Co-segregated Ru(0001)/3C-SiC(111) coincidence interface, Si-terminated, substituting for Ru 1.2 Å from the interface plane, one solute atom per 0.76 nm², matched at 4:3 surface cells, rotated by 30°, SiC strained by 1.4% and 1.4%
functional: DFT-r2SCAN
remark: not checked against measurements; an idealized interface, with no sites tried inside the SiC
segregation energy ΔE_seg from a bulk Ru substitutional site (negative if bound): -0.36 eV

HfZrO4 (Cmmm), interstitial Ta
functional: DFT-HSE06
remark: a lower state may be missing; a charge may not be stable; the carriers may be the host's own; a further charge may be stable; this method missed its lab check
lower end of the stable charge-state range: -3 e

Σ33 (714)[11-2] symmetric tilt grain boundary in diamond-cubic Si
functional: DFT-r2SCAN
remark: may depend on the cell's size
nearest-neighbour Si–Si distance: 2.28 Å

fluorinated (10-10) facet of wurtzite-phase ZnO carrying 11.9 F per square nanometre, ligand transfer F* + SiHCl(CH3)2 → Cl* + SiHF(CH3)2, which hands Cl to a top Zn atom (originally bonded to 4 F and 1 O), 1.34 nm² cell
functional: r²SCAN+rVV10
remark: the surface is metastable, as it has a lower form
zero-point energy correction to the activation barrier, relative to the adsorbed state: 0.00 eV
zero-point vibrational energy correction to the TS energy, with separated reactants as the zero of energy: 0.02 eV
zero-point energy correction to the pre-reaction adsorption energy: 0.02 eV
difference in zero-point vibrational energy between the separated products and the separated reactants: 0.00 eV